Computed values

Task: estimate the HSE06 on r²SCAN geometries result for an O atom (bonded to 2 In and 2 Zn; 3.01 Å from the defect) at an O vacancy holding one H (charge -1; as H on metal; the missing O was bonded to 2 In and 2 Zn; nearest metals Zn at 1.8 Å, In at 2.3 Å, In at 2.4 Å, Zn at 2.7 Å and Zn at 3.6 Å) in amorphous indium-zinc oxide (1:5 In:Zn) (remark: such values missed their lab check; a learned potential made the glass; it may ionize in a larger cell; metals trap two of the electrons, and in HSE06 such forms are almost never as stable as charge +1; the sign means little, as η is near 1).
Answer: quadrupole coupling C_Q of ¹⁷O -2.27 MHz

Q: What does LAK on r²SCAN geometries give for an O atom (bonded to 2 In and 1 Ga; 3.94 Å from the defect) at an O vacancy (charge +2; the missing O was bonded to 1 In and 2 Ga; nearest metals In at 2.0 Å, Ga at 2.3 Å, Ga at 2.5 Å, Ga at 3.5 Å and Ga at 3.7 Å) in amorphous InGaZnO_x (In/Ga/Zn molar ratio 2/3/1) (remark: such values missed their lab check; a learned potential made the glass; includes a lasting rearrangement of the glass; the sign means little, as η is near 1)?
A: The quadrupole coupling C_Q of ¹⁷O is 2.61 MHz.

Task: estimate the HSE06 on r²SCAN geometries result for an O atom (bonded to 3 Ga at 1.87 to 2.03 Å) in amorphous InGaZnO_x (In/Ga/Zn molar ratio 1/4/1) (defect-free, melt-quenched sample 4) (remark: such values missed their lab check; a learned potential made the glass).
Answer: quadrupole coupling C_Q of ¹⁷O 5.79 MHz

Q: What does LAK on r²SCAN geometries give for an O atom (bonded to 1 In and 3 Zn; 3.06 Å from the defect) at an O vacancy (charge +2; the missing O was bonded to 2 In and 2 Zn; nearest metals In at 2.4 Å, Zn at 2.5 Å, Zn at 2.7 Å, In at 2.8 Å and Zn at 2.9 Å) in amorphous indium-zinc oxide (1:2 In:Zn) (remark: such values missed their lab check; a learned potential made the glass; includes a lasting rearrangement of the glass)?
A: The quadrupole coupling C_Q of ¹⁷O is -2.29 MHz.

Task: estimate the r2SCAN meta-GGA result for an O atom (bonded to 2 In and 1 Ga; 3.86 Å from the defect) at an O vacancy holding two H (charge 0; as two H on metals; the missing O was bonded to 1 In and 2 Ga; nearest metals Ga at 2.0 Å, Ga at 2.1 Å, In at 2.4 Å, In at 2.9 Å and Ga at 3.6 Å) in amorphous indium-gallium oxide (2:1 In:Ga) (remark: such values missed their lab check; a learned potential made the glass).
Answer: quadrupole coupling C_Q of ¹⁷O 5.46 MHz and field-gradient asymmetry η 0.12

Q: What does HSE06 on r²SCAN geometries give for an O atom (bonded to 3 In and 1 Ga at 1.85 to 2.26 Å) in amorphous indium-gallium oxide (1:5 In:Ga) (defect-free, melt-quenched sample 3) (remark: such values missed their lab check; a learned potential made the glass)?
A: The quadrupole coupling C_Q of ¹⁷O is -1.80 MHz.

Q: What does HSE06 on r²SCAN geometries give for an O atom (bonded to 4 In; 3.70 Å from the defect) at an O vacancy (charge +2; the missing O was bonded to 3 In; nearest metals In at 2.2 Å, In at 2.4 Å, In at 2.7 Å, Zn at 2.9 Å and In at 3.4 Å) in amorphous indium-zinc oxide (5:1 In:Zn) (remark: such values missed their lab check; a learned potential made the glass)?
A: The quadrupole coupling C_Q of ¹⁷O is 1.59 MHz.

Task: estimate the r2SCAN meta-GGA result for an O atom (bonded to 2 In and 2 Zn at 2.01 to 2.25 Å) in amorphous indium-zinc oxide (2:1 In:Zn) (defect-free, melt-quenched sample 5) (remark: such values missed their lab check; a learned potential made the glass).
Answer: quadrupole coupling C_Q of ¹⁷O 1.31 MHz and field-gradient asymmetry η 0.42

Q: What does HSE06 on r²SCAN geometries give for an O atom (bonded to 1 In, 1 Ga and 1 Zn at 1.86 to 2.07 Å) in amorphous In-Ga-Zn oxide (In:Ga:Zn = 4:1:1) (defect-free, quenched sample 7) (remark: such values missed their lab check; a learned potential made the glass)?
A: The quadrupole coupling C_Q of ¹⁷O is 5.10 MHz.

Task: estimate the r2SCAN meta-GGA result for an O atom (bonded to 1 In and 2 Ga; 3.83 Å from the defect) at interstitial H (charge -1; as a hydroxyl; nearest metals In at 2.5 Å, In at 2.6 Å, In at 2.8 Å, In at 3.0 Å and In at 3.3 Å) in amorphous indium-gallium oxide (3:1 In:Ga) (remark: such values missed their lab check; a learned potential made the glass; it may ionize in a larger cell; metals trap two of the electrons, and in HSE06 such forms are almost never as stable as charge +1).
Answer: quadrupole coupling C_Q of ¹⁷O 5.14 MHz and field-gradient asymmetry η 0.54

Task: estimate the LAK on r²SCAN geometries result for an O atom (bonded to 2 In and 1 Zn; 3.55 Å from the defect) at an O vacancy (charge 0; the missing O was bonded to 2 In and 2 Zn; nearest metals Zn at 1.7 Å, In at 1.8 Å, In at 2.1 Å, Zn at 2.3 Å and Zn at 3.0 Å) in amorphous In-Zn oxide (In:Zn = 1:1) (remark: such values missed their lab check; a learned potential made the glass).
Answer: quadrupole coupling C_Q of ¹⁷O 4.35 MHz

Task: estimate the LAK on r²SCAN geometries result for an O atom (of a hydroxyl; neighbours Zn at 2.00 Å (which has 4 O), Zn at 2.01 Å (4 O), Zn at 2.04 Å (4 O); H at 0.975 Å; 0.98 Å from the defect) at interstitial H (charge -1; as a hydroxyl; nearest metals Zn at 2.2 Å, Zn at 2.4 Å, Zn at 2.4 Å, Zn at 2.4 Å and Zn at 2.8 Å) in amorphous Ga-Zn oxide (Ga:Zn = 1:5) (remark: such values missed their lab check; a learned potential made the glass; it may ionize in a larger cell; metals trap two of the electrons, and in HSE06 such forms are almost never as stable as charge +1; includes a lasting rearrangement of the glass).
Answer: quadrupole coupling C_Q of ¹⁷O -6.05 MHz and field-gradient asymmetry η 0.10

Q: What does r2SCAN meta-GGA give for an O atom (bonded to 1 In, 1 Ga and 1 Zn; 2.20 Å from the defect) at interstitial H (charge +1; as a hydroxyl; nearest metals Ga at 2.5 Å, Ga at 2.5 Å, Zn at 2.9 Å, In at 3.0 Å and In at 4.0 Å) in amorphous In-Ga-Zn oxide (In:Ga:Zn = 1:2:1) (remark: such values missed their lab check; a learned potential made the glass; includes a lasting rearrangement of the glass)?
A: The quadrupole coupling C_Q of ¹⁷O is 4.53 MHz and the field-gradient asymmetry η is 0.29.

Task: estimate the LAK on r²SCAN geometries result for an O atom (bonded to 1 In and 3 Zn; 3.07 Å from the defect) at an O vacancy (charge 0; the missing O was bonded to 1 In and 3 Zn; nearest metals Zn at 1.8 Å, Zn at 1.9 Å, In at 2.2 Å, Zn at 2.8 Å and Zn at 3.4 Å) in amorphous indium-zinc oxide (1:3 In:Zn) (remark: such values missed their lab check; a learned potential made the glass).
Answer: quadrupole coupling C_Q of ¹⁷O 2.54 MHz

Task: estimate the r2SCAN meta-GGA result for an O atom (bonded to 4 In at 2.14 to 2.39 Å) in amorphous In$_2$O$_3$ (a-In$_2$O$_3$) (defect-free, melt-quenched sample 5) (remark: such values missed their lab check; a learned potential made the glass).
Answer: quadrupole coupling C_Q of ¹⁷O 2.47 MHz and field-gradient asymmetry η 0.40

Q: What does LAK on r²SCAN geometries give for an O atom (bonded to 3 Ga; 3.61 Å from the defect) at an O vacancy holding one H (charge +1; as H on metal; the missing O was bonded to 3 Ga; nearest metals Ga at 1.9 Å, Ga at 2.2 Å, Ga at 2.6 Å, Ga at 2.7 Å and Ga at 2.9 Å) in amorphous Ga$_2$O$_3$ (a-Ga$_2$O$_3$) (remark: such values missed their lab check; a learned potential made the glass)?
A: The quadrupole coupling C_Q of ¹⁷O is 4.36 MHz.